- ZrCu2Ni2Ga (Imm2, no. 44), +1% (001) biaxial strain, out-of-plane dimension fixed: PET-OMat-S (machine-learned potential) frequency of the lowest Γ-point optical mode (negative values denote imaginary frequencies) 51.76 cm^-1